Computed values

GGA-PBE predicts that MgS [P63mc, hexagonal] has a density of 2.030 g/cm³, a mean distance to the nearest neighbour of 2.463 Å, a lattice constant a of 4.037 Å, a lattice constant c of 13.07 Å and a mean distance from the Mg site to its 4 nearest neighbours of 2.465 Å. Experiment gives MgS (cubic, Fm-3m) a density of 2.68 g/cm³ (theoretical density).

r²SCAN gives HfS3SeSn [P3m1, trigonal] (remark: doubtful: it includes the strain energy of another functional's geometry) an energy of formation of -1.13 eV/atom.

AM05 gives YScTa2O8 [P2] (+1.6% biaxial strain in the (001) plane, other dimensions held) an energy relative to the unstrained cell of 6.210 meV/atom and a mean in-plane stress, positive in tension of 5.069 GPa.

PET-MAD-S 1.6 (machine-learned potential) predicts that CaCl6Pb2 [I4/mmm, tetragonal] (remark: without LO-TO splitting) has a top optical phonon of 274 cm-1.

GGA-PBE predicts that InAl5P6 [P31m] has a bulk modulus of 79 GPa.

GGA-PBEsol gives Au ((001) plane strained biaxially by +4.5%, remaining dimensions unchanged) a density of states within about 0.2 eV of the Fermi level of 0.312 states/eV per atom and a mean Fermi velocity of 12.83 10⁵ m/s.

PET-OMat-S (machine-learned potential) gives IrPdSi4Ti2 [Pm, monoclinic] a shear modulus (Hill average) of 41.70 GPa and a Young's modulus (Hill average) of 114.7 GPa.

rigid-ion Morse (force field) predicts that Cu2O [Pn-3m, cubic] ((111) plane strained biaxially by -1.2%) has an energy relative to the unstrained cell of 1.016 meV/atom and a mean in-plane stress, positive in tension of -0.984 GPa.

r²SCAN predicts that C3NbTa2 [P-6m2, hexagonal] (-3% strain along [0001], no Poisson relaxation) (remark: doubtful: the k-mesh, or the interpolation on it, may be too coarse) has a mean distance to the nearest neighbour of 2.133 Å, a shortest distance from C to its first shell of neighbours of 2.129 Å and a longest distance from C to its first shell of neighbours of 2.143 Å.

GGA-PBEsol predicts that white tin (Sn) (at 1 GPa) has a density of states within about 0.2 eV of the Fermi level of 0.457 states/eV per atom, a mean Fermi velocity of 13.10 10⁵ m/s, a Drude plasma energy (mean over directions) of 9.287 eV, a Drude plasma energy (in the basal plane) of 9.558 eV, a Drude plasma energy (along c) of 8.719 eV and a resistivity times mean free path, ρλ (mean over directions) of 8.125 10⁻¹⁶ Ω m².

r²SCAN gives BaO3Ta [Pm-3m, cubic] a density of states within about 0.2 eV of the Fermi level of 0.233 states/eV per atom, a shear modulus (Hill average) of 97.12 GPa, a Young's modulus (Hill average) of 250.1 GPa, an elastic constant C11 of 368.4 GPa, an elastic constant C12 of 109.9 GPa and an elastic constant C44 of 80.10 GPa.

PET-OMat-S (machine-learned potential) gives FeNiPdPt [Cmmm, orthorhombic] a lowest optical phonon at the zone centre (negative if imaginary) of 64.84 cm⁻¹.

MACE-MPA-0 (machine-learned potential) gives BaPbZr2O6 [P4/mmm] an elastic constant C44 of 63.99 GPa, a Poisson's ratio (Hill average) of 0.288, a longitudinal speed of sound in a polycrystal of 6.159 km/s, a transverse speed of sound in a polycrystal of 3.358 km/s and an elastic Debye temperature of 450.5 K.

r²SCAN predicts that As7Ga3In4 [R3m, rhombohedral] ((0001) plane strained biaxially by -1%) has an energy relative to the unstrained cell of 2.201 meV/atom and a mean in-plane stress, positive in tension of -1.372 GPa.

GGA-PBE predicts that O4TaY [P21, monoclinic] has a mean electron mass of 1.48 m_e.

GGA-PBEsol gives GeO3Zr [Amm2, orthorhombic] (remark: without LO-TO splitting) a top optical phonon of 621 cm-1.

GGA-PBEsol gives Ba2O6SnTi [P4/mmm, tetragonal] a volume of 13.4 Å³/atom.

r²SCAN predicts that Y2PtZn [P4/mmm] (+1% biaxial strain in the (001) plane, other dimensions held) has a lowest optical phonon at the zone centre (negative if imaginary) of 81.20 cm⁻¹.

revTPSS predicts that Ruddlesden-Popper O4Sr2Zr [I4/mmm, tetragonal] ((001) plane strained biaxially by +1.6%) has a hole mass (harmonic mean over directions) of 1.499 m_e, an energy relative to the unstrained cell of 5.719 meV/atom and a mean in-plane stress, positive in tension of 3.745 GPa.

WC gives ScSe2TaTe2 [P-6m2, hexagonal] a density of states within about 0.2 eV of the Fermi level of 0.888 states/eV per atom.

r²SCAN gives SnGe2Te3 [P4/mmm] (at 2 GPa) a change in volume of -3.637 %.

LDA predicts that CoO4Pb2Zn [P4/mmm, tetragonal] has a density of states within about 0.2 eV of the Fermi level of 0.517 states/eV per atom, a spin polarisation near the Fermi level of -69.80 % and a largest spin moment on one atom of 1.802 μB.

rev-vdW-DF2 gives MoTe4W [P-6m2, hexagonal] (at 1.5 GPa) a calculated band gap of 0.64 eV.

GGA-PBE gives a nanosheet of BiS3Sb3Te3 (in-plane strain: +1.5%, biaxial) an energy relative to the unstrained cell of 2.511 meV/atom and a mean in-plane stress, positive in tension of 1.011 N/m.

MACE-MPA-0 (machine-learned potential) gives NSc [F-43m, cubic] (lattice parameters set to InN values) a shear modulus (Hill average) of 38.29 GPa, a Young's modulus (Hill average) of 100.8 GPa, an elastic constant C11 of 126.4 GPa, an elastic constant C12 of 73.71 GPa, an elastic constant C44 of 49.20 GPa and a Poisson's ratio (Hill average) of 0.316.

PET-OMAD-S (machine-learned potential) gives CdS5Zn4 [I-4m2, tetragonal] a bulk modulus of 72 GPa.

r²SCAN predicts that Ni7Ge2Si2 [P3m1] has a volume of 11.7 Å³/atom.

GGA-PBEsol predicts that AlGaIn4N6 [Cm, monoclinic] has a calculated band gap of 0.61 eV.

GGA-PBEsol predicts that NaOTl [P63mc, hexagonal] ((0001) plane strained biaxially by +1%, remaining dimensions unchanged) has a mean electron mass of 0.26 m_e.

MACE-MPA-0 (machine-learned potential) gives CaHf2MgP4 [P4/mmm, tetragonal] a bulk modulus of 95 GPa.

LDA gives MoN2Nb [P-3m1, trigonal] (at 5 GPa) a lattice constant a of 2.868 Å, a lattice constant c of 11.12 Å, a density of 9.092 g/cm³, a mean distance to the nearest neighbour of 2.151 Å, a shortest distance from Mo to its first shell of neighbours of 2.144 Å and a longest distance from Mo to its first shell of neighbours of 2.156 Å.

GGA-PBE gives SrCaO2 [R-3m] (remark: without LO-TO splitting) a top optical phonon of 438 cm-1.